Simulation summary

LDA run on CoNi2Si6 (cobalt nickel silicide) [I4/mmm, #139] finished: DOS within ~0.2 eV of EF = 0.155 states/eV per atom
RPBE run on ordered Zr0.5Ti0.5Si [Pmn21, #31], biaxially strained by +1% in the (001) plane finished: DOS within ~0.2 eV of EF = 0.299 states/eV per atom